Simulation summary

transition-state theory on optB88-vdW//r²SCAN+rVV10 (no better than guessing on published processes) predicts that the initial uptake of tris(dimethylamino)silane with no inhibitor on clean W(110) vs. amorphous SiO2 with 4.1 OH/nm² (precursor pressure at the surface 10 Pa) (remark: r2SCAN+rVV10 missed its lab check on sticking probabilities; first steps on ideal surfaces, not a film's selectivity; one patch of a glass that a learned potential made; the slab has a lower form; this approach missed its lab check on selectivity; uptake on W(110) may be too high) has a log10 of the uptake rate on W(110) over that on SiO2 (150 °C) of 0.2, a log10 of the uptake rate on W(110) over that on SiO2 (250 °C) of 1.2 and a log10 of the uptake rate on W(110) over that on SiO2 (350 °C) of 2.2.